Computed values

Calculations on cubic STO (Pm-3m) (cubic perovskite-type, shear loading on the (001)[100] system, other σ<sub>ij</sub> = 0) with DFT-PBEsol (remark: not checked against measurements; in r2SCAN the structure is unstable, or nearly so, even before it's strained; earlier instabilities weren't tested) yield an engineering shear strain at the peak stress of 31.5 %.
Calculations on the anatase polymorph of TiO<sub>2</sub> with 2 Ga and 1 Mo incorporated substitutionally at Ti sites for every 8 formula units (minimum-energy configuration among those tried, stress σ = 0, SG Cm, ideal anatase axes a ≤ b) with DFT (LDA) (remark: the same calculation in PBEsol on the r2SCAN+rVV10 structure missed its lab check) yield an optical permittivity along a of 6.23, an optical permittivity along b of 6.16 and an optical permittivity along c of 5.92.